compound	symmetry	system	functional	resistivity due to phonon scattering at 77 K, calculated with Ziman's formula [μΩ cm]
tantalum selenide (Ta2Se)	P4/nmm, no. 129	-	the Boltzmann equation for a metal (r2SCAN, scaled by Ziman's formula, with PBEsol's spin-orbit correction)	36.57
Y2HfN3	P-3m1	-	the Boltzmann equation for a metal (r2SCAN, scaled by Ziman's formula, with PBEsol's spin-orbit correction)	1.13
In3SbTe2	Immm, no. 71	-	the Boltzmann equation for a metal (r2SCAN, scaled by Ziman's formula, with PBEsol's spin-orbit correction)	3.88
scandium hafnium nitride (Sc3Hf2N4)	C2/m, no. 12	-	the Boltzmann equation for a metal (r2SCAN, scaled by Ziman's formula, with PBEsol's spin-orbit correction)	4.89
Ta5Si3N	P63/mcm, no. 193	-	the Boltzmann equation for a metal (r2SCAN, scaled by Ziman's formula, with PBEsol's spin-orbit correction)	5.91
intermetallic Th5Sc3	Cmmm, no. 65	spin-orbit: if heavy	the Boltzmann equation for a metal (r2SCAN, scaled by Ziman's formula, with PBEsol's spin-orbit correction)	19.89
intermetallic MgHg2	I4/mmm, no. 139	-	the Boltzmann equation for a metal (r2SCAN, scaled by Ziman's formula, with PBEsol's spin-orbit correction)	4.42
bismuth indium telluride (BiIn3Te2)	I4/mmm, no. 139	-	the Boltzmann equation for a metal (r2SCAN, scaled by Ziman's formula, with PBEsol's spin-orbit correction)	6.68